Computed values

| formula | symmetry | system | theory | remark | result |
|---|---|---|---|---|---|
| gaseous Co(MeCp)⁻ | - | quartet, anion of: (methylcyclopentadienyl)cobalt | ωB97X-D3(BJ) | - | ZPVE 2.985 eV |
| CH$_2$CH(a) → C$_2$H$_2$(a) + H(a) on TiN(100)-N/Ti | - | - | r²SCAN+rVV10//rev-vdW-DF2 | not checked against measurements | reaction energy relative to isolated adsorbed species, without coadsorbate interactions 1.35 eV |
| gas-phase ion-pair formation e⁻ + SiCl(OMe)3 → Si(OMe)3⁺ + Cl⁻ + e⁻ | - | - | r²SCAN-D4//ωB97X-D3(BJ) | not checked against measurements | E$_{th}$ (thermochemical, 0 K) 7.68 eV |
| clean Si(001)-2×1 (4-dimer supercell) | - | reaction SiH4(g) → SiH3* + H* (dissociative adsorption) at the two atoms of one dimer (bare Si and bare Si), 1.18 nm² slab cell | transition-state theory on r²SCAN+rVV10 | this method missed its lab check on barriers | log10[k(800 °C)/s⁻¹], starting from the adsorbed state 11.0; log10[k(1000 °C)/s⁻¹], starting from the adsorbed state 11.1 |
| InGaZnO4 | P2/m | N on O's site next to a vacancy of O, Ga and Zn ordered in rows, charge +1, on the O site with 2 Ga at 1.88 to 2.15 Å and 2 Zn at 1.97 Å | r2SCAN | such values missed their lab check, which had only other elements | initial-state Ga 2p core-level binding-energy shift relative to the perfect crystal (single atom 1.7 Å from the defect center, lower value of the 2 inequivalent sites at that distance) 0.40 eV; initial-state Ga 2p core-level binding energy shift relative to the pristine crystal for an atom 1.7 Å from the defect center (higher value of 2 inequivalent site types at that distance) 0.61 eV; initial-state Zn 2p BE shift vs. the perfect crystal (avg. of 2 atoms, 2.9 Å from defect center) 0.34 eV; initial-state Zn 2p BE shift vs. the perfect crystal (avg. of 2 atoms, 3.0 Å from defect center) 1.33 eV |
| (0001) face of ruthenium with 25% of its hcp hollows filled by oxygen in a 2×2 superstructure | - | C atom (bonded to 3 H and C) of intact adsorbed EtCOOH, 0.99 nm⁻² coverage | r²SCAN ΔSCF on r²SCAN+rVV10 geometries | not checked against measurements; the hole is probably overscreened in this small cell | C 1s core-electron binding energy shift (ΔCEBE) from C bonded to 3 H and C in an isolated EtCOOH molecule, with the adsorbate-free slab's work function added -0.67 eV; final-state (screening) part of the C 1s shift (relative to C bonded to 3 H and C in gaseous EtCOOH, after adding the adsorbate-free surface's work function) -1.50 eV |
| clean Si-Co-Si trilayer-terminated CoSi$_2$(111) | - | surface Co atom (bonded to 7 Si, and to B of the adsorbate; 0.5 Å below the adsorbate-free surface's top heavy atom) beside reacted BCl3 (split into BCl2 (on Co and Si) and Cl (on Co and Si)), 0.91 nm⁻² coverage | PBEsol ΔSCF on r²SCAN+rVV10 geometries | its lab check passed, but had no case like this; other products may be lower | XPS chemical shift of Co 2p3/2 from the substrate component 0.26 eV |
| dried a-SiO$_2$ with strained, exposed Si atoms and 1.4 free OH groups per nm² | - | N atom (bonded to 2 C, and to Si of the surface) of intact adsorbed pyridine, 0.69 nm⁻² coverage | r²SCAN on r²SCAN+rVV10 geometries | one small patch, and a learned potential made the glass; the surface is metastable, as it has a lower form | Bader effective charge of nitrogen in the ground state -1.50 e; q$_{Bader}$(N) with the core hole (hole charge included) -1.29 e; adsorbate's uptake of Bader electrons in response to core ionisation (overstates the charge transfer) 0.12 |
| polar Pca2₁ orthorhombic Hf$_{0.75}$Zr$_{0.25}$O$_2$ | - | cell relaxed to zero stress, single Hf$_{24}$Zr$_8$O$_{64}$ SQS, all units switched together through Pbcm, oxygen penetrating the cation planes | PBEsol | not checked against measurements | polarization reversal barrier 161.3 meV per formula unit; P$_s$ along c (ΔP/2) 67.3 μC/cm2 |
| amorphous In-Ga-Zn oxide (In:Ga:Zn = 1:1:4) | - | Zn atom (bonded to 4 O at 1.88 to 2.08 Å) (the 3rd highest in coupling of 3 such), defect-free, quenched sample 2 | HSE06 on r²SCAN geometries | such values missed their lab check; a learned potential made the glass | C_Q (e²qQ/h) of ⁶⁷Zn -24.4 MHz |
| gaseous NiCp2⁻ | - | doublet, rearranged, anion of: bis(cyclopentadienyl)nickel | ωB97X-D3(BJ) | - | Hirshfeld atomic charge of Ni 0.13 e; Hirshfeld spin on Ni 0.89 |
| Ruddlesden-Popper phase Ca$_3$Zr$_2$O$_7$ | - | (001) film at -2% biaxial strain, space group Cmc21 | r²SCAN+rVV10 | not checked against measurements | average distance from Ca to its bonded neighbors 2.355 Å; smallest nearest-neighbor distance around Ca 2.254 Å; effective coordination number of Ca 5.3; largest Ca displacement magnitude u$_{max}$ from ideal positions 0.39 Å; average distance from Zr to its bonded neighbors 2.083 Å; smallest nearest-neighbor distance around Zr 2.057 Å |
| neutral Zn atom interacting with a neutral Zr atom in vacuum | - | lowest-energy state found, classical scattering from the repulsive branch, Zn incident on Zr at rest, as a function of laboratory energy | scalar-relativistic r²SCAN | not checked against measurements | elastic stopping cross section at 172 eV 342 eV Å²; elastic stopping cross section at 515 eV 629 eV Å²; elastic stopping cross section at 1717 eV 1170 eV Å²; elastic stopping cross section at 5150 eV 1870 eV Å² |
| amorphous Si3N4 with 4.3 NH2 and 4.3 NH per nm² | - | butylamine adsorbed, 1.16 nm² cell | transition-state theory on r²SCAN+rVV10 | not checked against measurements; one patch of a glass that a learned potential made; the slab has a lower form | Arrhenius desorption activation energy of the intact molecule at 250 °C 0.77 eV; log₁₀ of the Arrhenius prefactor for desorption of the intact molecule, in s⁻¹, at 250 °C 18.4; log10 of the rate coefficient for molecular desorption in s⁻¹ at 150 °C 9.2; log10 of the rate coefficient for molecular desorption in s⁻¹ at 250 °C 11.0; log10 of the rate coefficient for molecular desorption in s⁻¹ at 350 °C 12.2; log10 of the rate coefficient for molecular desorption in s⁻¹ at 450 °C 13.0 |
| amorphous phase of Si$_2$N$_2$O | - | one N2 molecule, static, min.-energy site, 1 cell, d(center–nearest atom) = 3.21 Å in pristine glass, min. contact d(N···O) = 3.08 Å | r²SCAN+rVV10 | a learned potential made the glass; for the intact gas, which may also react with the glass | net charge of the molecule from Bader analysis -0.03 e; bond distance within the molecule 1.113 Å; displacement of the most displaced atom of the amorphous host 0.02 Å; strain energy stored in the glass 0.00 eV |
| the reaction MoH2(cyclo[CCHCHCHCH])(Cp)* → MoH2(Cp)* + cyclo[CCHCHCHCH]* on Mo(110) | - | - | optB88-vdW//rev-vdW-DF2 | this method puts whole depositions too far uphill | reaction energy relative to isolated adsorbed species, without coadsorbate interactions 0.08 eV |